DFT results

When a complex of N substituting for O and Sc substituting for Hf (NO–ScHf) in monoclinic hafnium oxide (P2$_1$/c) is calculated with HSE06 (remark: another spin is within 0.1 eV), the spin magnetic moment in the +2 charge state is 0 μB. When MnSbSe$_4$ (P2/m) is calculated with r2SCAN+rVV10, the DOS(E$_F$) (with SOC) is 0.36 per eV per atom. When the (101) surface plane of InPt$_5$Sc$_4$ (P4/mmm) (outermost layer ScPt, subsurface PtIn) is calculated with r2SCAN, the electron work function is 3.91 eV. When Eu substituting for Ca (EuCa) in Ca$_2$O$_{10}$Si$_2$TiZr (P$\bar{1}$) (growth conditions giving the lowest defect formation energy) is calculated with r2SCAN with HSE06 band edges (remark: further charges may be stable), the formation energy with the Fermi level at midgap is -0.43 eV. When a Bi-site vacancy (VBi) in Bi$_2$O$_2$Se$_3$Sr$_2$ (C2/m) is calculated with r2SCAN with HSE06 band edges (remark: further charges may be stable), the zero-phonon line for electron capture in charge state -2 is 1.02 eV, the relaxation energy E$_{rel}$ (electron capture, initial charge -2) is 0.65 eV, the average vibrational quantum for electron capture by a centre of charge -2 is 27 meV, the lower-bound Huang-Rhys factor for capture of an electron by the defect with charge -2 is 24.3 and the classical nonradiative multiphonon (NMP) barrier for electron capture in charge state -2 is 0.05 eV. When Al substituting for Si (AlSi) in β-silicon triboride (8h site at (0, 0.15, 0.0)) is calculated with r2SCAN with HSE06 band edges (remark: further charges may be stable), the number of unpaired electrons in the 0 charge state is 1 and the number of unpaired electrons in the -1 charge state is 0.00. We ran r2SCAN on the (11-24) surface of SmPdSb (P63/mmc) (ending in SmPdSb over SmPdSb) and found that its electron work function is 3.65 eV. When the (311) surface plane of AlNb$_4$Se$_4$Te$_4$ (F$\bar{4}$3m) (outermost layer Nb, subsurface Se, Se (out of TeSe$_2$) and Nb, from the bulk band edges) is calculated with r2SCAN+rVV10, the E$_{vac}$ − E$_{CBM}$ is 4.13 eV. We ran r2SCAN+rVV10 on a learned potential's paths on V$_{\mathrm{Te}}$ migration in PbSnTe$_2$ (P4/mmm) (ion charge: -2, path: the easiest that leads in all three directions) and found that its energy barrier for 3D migration is 1.23 eV. When the (1$\bar{1}$0) surface plane of Ba$_2$Cu$_2$F$_{12}$Fe (P$\bar{1}$) (outermost layer F, subsurface F) is calculated with r2SCAN, the perpendicular relaxation of the outermost fluorine atoms away from the slab's central plane is -0.41 Å. When the (101) surface of Nb5Ge3 (I4/mcm) (ending in half a plane of Ge over Nb) is calculated with r2SCAN, the electron work function is 4.12 eV. When CrPSe3 (P21/m) is calculated with HSE06, the calculated band gap of the monolayer is 1.02 eV. When the (01$\bar{1}$2) surface plane of Mg$_3$O$_6$W (R$\bar{3}$) (outermost layer MgO$_2$, subsurface Mg) is calculated with r2SCAN, the calculated surface band gap is 3.76 eV. When the dilute limit of Cr doping in NiAs-type scandium monotelluride is calculated with r2SCAN+rVV10 (remark: it replaces Sc), the ΔH$_{soln}$ (at solute saturation) is 1.36 eV, the volume change ΔV is -1.2 Å³ per solute atom and the solute magnetic moment is 4.0 μB. When the (100) surface plane of ClO$_8$Si$_2$Y$_3$ (Pnma) (outermost layer YO$_2$, subsurface 2 O, from the bulk band edges) is calculated with r2SCAN, the E$_{vac}$ − E$_{CBM}$ is 1.62 eV. When the (001) surface of SrZnCr(PO4)2 (P-1) (ending in Sr over O, from the bulk band edges) is calculated with HSE06, the E$_{vac}$ − E$_{CBM}$ is 0.41 eV.